First-principles data

With r2SCAN meta-GGA, we obtain for SrPb5Se6 (space group C2/m) an energy of formation of -1.0 eV/atom.